Simulation summary

DFT-HSE06 run on monoclinic AgGeF5 (space group C2/c, #15) finished: computed energy gap = 4.37 eV
DFT-r2SCAN run on NiPd2Te4 (space group C2/m) finished: formation energy per atom = -0.28 eV per atom
DFT-r2SCAN run on KTl3Cr2V2Cl10F2 (space group P1) finished: formation energy per atom = -1.71 eV per atom
r²SCAN+U+rVV10 run on Mn13Ge2I24 (space group P-31c) finished: theoretical density = 4.96 g/cm^3, energy above the lowest-energy combination of other phases = 99 meV atom⁻¹
DFT-r2SCAN run on tetragonal CoMn3 (space group P4/mmm, #123) finished: maximum on-site magnetic moment = 3.57 μB, saturation magnetization = 1.06 T, absolute DOS spin polarization at EF = 6 %, energy of the lowest non-ferromagnetic order relative to the ferromagnetic state = -226 meV per magnetic atom
r²SCAN+rVV10 run on Be3Si3B2As8 (space group P-4) finished: mean atomic volume = 17.4 Å^3/atom
DFT-r2SCAN run on BiRhO3 (space group Pnma), (011) surface (remark: may be polar) finished: E_surf = 1.27 J m⁻²
DFT-HSE06 run on tetragonal Mg3K4Rb2Si3Te6Se6 (space group P-421m, #113) finished: computed energy gap = 2.24 eV
DFT-r2SCAN run on Pd4Al (space group I4/m) finished: elastic shear modulus = 40 GPa, E = 112 GPa
DFT-r2SCAN run on cubic Cd3S2Cl2 (space group I213, #199) finished: formation energy per atom = -0.97 eV per atom
DFT-PBEsol run on tetragonal SiS2 (space group P42/nmc, #137) finished: elastic shear modulus = 16 GPa, E = 39 GPa
DFT-r2SCAN run on orthorhombic CoMnSc(013) slab (space group Imma, #74) finished: electron work function = 3.69 eV
DFT-r2SCAN run on GaTaTe (space group P4/nmm), (001) surface finished: electron work function = 4.39 eV
DFT-r2SCAN run on Zr2BN (space group P63/mmc), (10-12) surface finished: electron work function = 3.50 eV
DFT-r2SCAN run on orthorhombic SnSr3O5(001) slab (space group Imma, #74) finished: E_surf = 0.90 J m⁻²
DFT-HSE06 run on trigonal PtGe2Te2I2Cl2 (space group P-3m1, #164) finished: computed energy gap = 1.08 eV